Computed values

| formula | system | functional | remark | shortest pseudocubic lattice parameter [angstrom] | intermediate-length cell edge in the pseudocubic setting [angstrom] | maximum pseudocubic lattice parameter [angstrom] |
|---|---|---|---|---|---|---|
| polar orthorhombic (Pca21) Hf0.5Zr0.5O2 with Ga on 6.25% of the cation sites and compensating vacancies on 1.56% of the O sites | clamped to the polar phase's (001) plane at 0% biaxial strain, in its own lowest orientation, one quasi-random Hf15Zr15Ga2O63 cell | GGA-PBEsol | not checked against measurements | 5.023 | 5.054 | 5.235 |
| Al-Ta co-doped m-Hf$_{0.5}$Zr$_{0.5}$O$_2$ (P21/c), 12.5 cat% Al and 12.5 cat% Ta | stress-free, one quasi-random Hf12Zr12Al4Ta4O64 cell | HSE | not checked against measurements | 5.071 | 5.079 | 5.302 |
| antipolar orthorhombic Pbca ZrO$_2$ with a germanium cation fraction of 6.25% | clamped to the polar phase's (001) plane at +2% biaxial strain, in its own lowest orientation, one quasi-random Zr30Ge2O64 cell | LDA | not checked against measurements | 4.881 | 5.098 | 5.333 |
| O-deficient, Cr-doped monoclinic ZrO$_2$ (P21/c), 18.8% of cation sites holding Cr and 4.69% of O sites empty for charge neutrality | stress-free, one quasi-random Zr26Cr6O61 cell | LDA | not checked against measurements | 5.057 | 5.077 | 5.216 |
| polar orthorhombic (Pca21) Hf0.5Zr0.5O2 with Y on 6.25% of the cation sites and compensating vacancies on 1.56% of the O sites | clamped to the polar phase's (111) plane at +3% biaxial strain, in its own lowest orientation, one quasi-random Hf15Zr15Y2O63 cell | r2SCAN+rVV10 | not checked against measurements | 5.124 | 5.137 | 5.323 |
| tetragonal (P42/nmc) Hf0.75Zr0.25O2 with La on 12.5% of the cation sites and compensating vacancies on 3.12% of the O sites | stress-free, one quasi-random Hf21Zr7La4O62 cell | GGA-PBEsol | not checked against measurements; the tetragonal cell is distorted, and is tetragonal only on average; nearer to cubic than to tetragonal | 5.140 | 5.151 | 5.157 |
| Mg-doped antipolar orthorhombic Pbca Hf$_{0.5}$Zr$_{0.5}$O$_2$ with 3.12% Mg on the cation sites and 1.56% charge-compensating O vacancies on the O sites | clamped to the polar phase's (111) plane at +1% biaxial strain, in its own lowest orientation, one quasi-random Zr16Hf15MgO63 cell | r²SCAN | not checked against measurements | 5.059 | 5.107 | 5.279 |
| tetragonal (P42/nmc) Hf0.5Zr0.5O2 with Sc on 3.12% of the cation sites and Ta on 3.12% of the cation sites | stress-free, one quasi-random Hf15Zr15ScTaO64 cell | r²SCAN | not checked against measurements | 5.070 | 5.071 | 5.214 |
| antipolar orthorhombic (Pbca) ZrO$_2$ co-doped with 3.12 cat.% Sc and 3.12 cat.% Nb | stress-free, one quasi-random Zr30ScNbO64 cell | r²SCAN | not checked against measurements | 5.037 | 5.092 | 5.262 |
| (Y, Ge)-codoped Pbcn HfO$_2$ with 12.5% Y and 6.25% Ge on the cation sublattice and 3.12% compensating vacancies on the O sublattice | stress-free, one quasi-random Hf26Y4Ge2O62 cell | r²SCAN | not checked against measurements | 4.960 | 5.214 | 5.732 |
| monoclinic P21/c phase of ZrO$_2$ with 12.5% of its cations replaced by Ge plane by plane in adjacent cation planes normal to a of the polar phase | stress-free, Zr28Ge4O64 cell | r²SCAN | not checked against measurements | 5.118 | 5.138 | 5.341 |
| monoclinic (P21/c) HfO2 with Ni on 9.38% of the cation sites and compensating vacancies on 4.69% of the O sites | stress-free, one quasi-random Hf29Ni3O61 cell | GGA-PBEsol | not checked against measurements | 5.106 | 5.135 | 5.278 |
| Mg-doped antipolar orthorhombic Pbca ZrO$_2$ with 3.12% Mg on the cation sites and 1.56% charge-compensating O vacancies on the O sites | clamped to the polar phase's (111) plane at +1% biaxial strain, in its own lowest orientation, one quasi-random Zr31MgO63 cell | r²SCAN | not checked against measurements | 5.077 | 5.124 | 5.298 |
| ytterbium-doped tetragonal HfO$_2$ (space group P42/nmc) with Yb on 6.25% of its cation sites and compensating vacancies on 1.56% of its O sites | stress-free, one quasi-random Hf30Yb2O63 cell | r2SCAN+rVV10 | not checked against measurements | 5.061 | 5.066 | 5.150 |
| monoclinic (P21/c) Hf0.5Zr0.5O2 with La on 12.5% of the cation sites, Ge on 6.25% of the cation sites and compensating vacancies on 3.12% of the O sites | stress-free, one quasi-random Hf13Zr13La4Ge2O62 cell | HSE | not checked against measurements | 5.188 | 5.202 | 5.345 |
| m-phase ZrO$_2$ (P21/c) with a carbon content of 6.25% of all cations | stress-free, one quasi-random Zr30C2O64 cell | r²SCAN | not checked against measurements | 5.182 | 5.188 | 5.343 |
| Sb-doped orthorhombic Pbcn HfO$_2$ with 18.8% of cation sites doped and charge-compensating O vacancies on 4.69% of O sites | stress-free, one quasi-random Hf26Sb6O61 cell | r²SCAN | not checked against measurements | 4.978 | 5.243 | 5.689 |
| antipolar orthorhombic (Pbca) HfO2 with N on 3.12% of the anion sites and compensating vacancies on 1.56% of the O sites | stress-free, Hf32O61N2 cell | r2SCAN+rVV10 | not checked against measurements | 4.997 | 5.067 | 5.217 |
| antipolar orthorhombic (Pbca) HfO2 with Ti on 6.25% of the cation sites | clamped to the polar phase's (111) plane at 0% biaxial strain, in its own lowest orientation, one quasi-random Hf30Ti2O64 cell | r2SCAN+rVV10 | not checked against measurements | 4.981 | 5.035 | 5.212 |
| HfO$_2$:Ba (Pca2₁, 3.12% cation-site substitution, 1.56% of O sites vacant for charge balance) | clamped to the polar phase's (111) plane at +2% biaxial strain, in its own lowest orientation, one quasi-random Hf31BaO63 cell | r²SCAN | not checked against measurements | 5.075 | 5.118 | 5.320 |
| aluminum-doped tetragonal HfO$_2$ (space group P42/nmc) with Al on 6.25% of its cation sites and compensating vacancies on 1.56% of its O sites | clamped to the polar phase's (111) plane at -1% biaxial strain, in its own lowest orientation, one quasi-random Hf30Al2O63 cell | LDA | not checked against measurements; the tetragonal cell is distorted, and is tetragonal only on average | 4.998 | 5.001 | 5.121 |
| In-doped antipolar orthorhombic Pbca Hf$_{0.5}$Zr$_{0.5}$O$_2$ with 12.5% In on the cation sites and 3.12% charge-compensating O vacancies on the O sites | stress-free, one quasi-random Hf14Zr14In4O62 cell | GGA-PBEsol | not checked against measurements | 5.047 | 5.068 | 5.231 |
| tetragonal (P42/nmc) ZrO$_2$ co-doped with Al on 3.12% and Ga on 3.12% of the cation sites, with compensating vacancies on 1.56% of the O sites | stress-free, one quasi-random Zr30AlGaO63 cell | GGA-PBEsol | not checked against measurements | 5.056 | 5.057 | 5.169 |
| antipolar orthorhombic (Pbca) HfO2 | clamped to the polar phase's (101) plane at +1% biaxial strain, in its own lowest orientation | r²SCAN | not checked against measurements | 5.031 | 5.080 | 5.254 |
| Ni-doped orthorhombic Pbcn HfO$_2$ with 6.25% of cation sites doped and charge-compensating O vacancies on 3.12% of O sites | stress-free, one quasi-random Hf30Ni2O62 cell | r2SCAN+rVV10 | not checked against measurements | 4.947 | 5.171 | 5.601 |
| lanthanum-doped tetragonal HfO$_2$ (space group P42/nmc) with La on 6.25% of its cation sites and compensating vacancies on 1.56% of its O sites | clamped to the polar phase's (111) plane at +1% biaxial strain, in its own lowest orientation, one quasi-random Hf30La2O63 cell | r2SCAN+rVV10 | not checked against measurements; the tetragonal cell is distorted, and is tetragonal only on average | 5.119 | 5.135 | 5.176 |
| lutetium-doped tetragonal Hf$_{0.5}$Zr$_{0.5}$O$_2$ (space group P42/nmc) with Lu on 6.25% of its cation sites and compensating vacancies on 1.56% of its O sites | stress-free, one quasi-random Hf15Zr15Lu2O63 cell | r²SCAN | not checked against measurements | 5.087 | 5.092 | 5.188 |
| ZrO$_2$ in the centrosymmetric, antipolar orthorhombic Pbca structure | clamped to the polar phase's (001) plane at -2% biaxial strain, in its own lowest orientation | r2SCAN+rVV10 | not checked against measurements | 4.960 | 5.165 | 5.265 |
| antipolar orthorhombic Pbca ZrO$_2$ with a cerium cation fraction of 6.25% | clamped to the polar phase's (001) plane at -1% biaxial strain, in its own lowest orientation, one quasi-random Zr30Ce2O64 cell | r2SCAN+rVV10 | not checked against measurements | 5.037 | 5.134 | 5.236 |
| antipolar orthorhombic (Pbca) ZrO$_2$ co-doped with 3.12 cat.% In and 3.12 cat.% Nb | stress-free, one quasi-random Zr30InNbO64 cell | r²SCAN | not checked against measurements | 5.041 | 5.097 | 5.266 |
| scandium-doped tetragonal HfO$_2$ (space group P42/nmc) with Sc on 6.25% of its cation sites and compensating vacancies on 1.56% of its O sites | clamped to the polar phase's (111) plane at +2% biaxial strain, in its own lowest orientation, one quasi-random Hf30Sc2O63 cell | LDA | not checked against measurements; the tetragonal cell is distorted, and is tetragonal only on average | 5.034 | 5.037 | 5.135 |
| monoclinic (P21/c) Hf$_{0.5}$Zr$_{0.5}$O$_2$ with Gd on 6.25% of cation sites and F on 3.12% of anion sites | stress-free, one quasi-random Hf15Zr15Gd2O62F2 cell | GGA-PBEsol | not checked against measurements | 5.147 | 5.211 | 5.308 |